First-principles data

LDA predicts that MgHgO2 (C2/c) (remark: doubtful: it includes the strain energy of another functional's geometry) has an energy of formation of -1.79 eV per atom.
rev-vdW-DF2 gives monoclinic Si2Ge3C3 (Cm) an energy of formation of 0.40 eV per atom.
vdW-DF-cx gives hexagonal In2MnZr6 (P-62m) (remark: doubtful: it includes the strain energy of another functional's geometry) an energy of formation of -0.23 eV per atom.
HSE gives Ti2PtNi2 (P4/mbm) (remark: doubtful: it includes the strain energy of another functional's geometry) an energy of formation of -0.69 eV per atom.
MACE-MPA-0+D3(BJ) (machine-learned potential) predicts that monoclinic SnTiHf2S8 (C2/m) has an energy of formation of -1.31 eV per atom.
MACE-MPA-0+D3(BJ) (machine-learned potential) predicts that monoclinic PtSn4S9Se (Cm) has an energy of formation of -0.52 eV per atom.
MACE-MPA-0 (machine-learned potential) predicts that orthorhombic Ga12NiFe3 (Amm2) has an energy of formation of -0.23 eV per atom.
r²SCAN gives cubic RuSr2H6 (Fm-3m) an energy of formation of -0.70 eV per atom.
PET-OMat-S (machine-learned potential) predicts that cubic Sn4Fe4Os3RuZr4 (P-43m) has an energy of formation of -0.26 eV per atom.
r²SCAN gives monoclinic AlAgSiTe2Se2 (C2) an energy of formation of -0.45 eV per atom.
HSE gives Mg3Au2Ge4 (C2/m) an energy of formation of -0.15 eV per atom.
r²SCAN+rVV10 gives tetragonal Pd5Fe4 (I4/mmm) (remark: doubtful: it includes the strain energy of another functional's geometry) an energy of formation of -0.09 eV per atom.
r²SCAN gives ZrTiAs (I4/mmm) an energy of formation of -1.11 eV per atom.
r²SCAN gives Hf3ZrFe4 (P4/mmm) an energy of formation of -0.09 eV per atom.
r²SCAN predicts that tetragonal CuCoTi2 (P4mm) has an energy of formation of -0.12 eV per atom.
r²SCAN predicts that tetragonal PtIrGe4 (I41/amd) has an energy of formation of -0.27 eV per atom.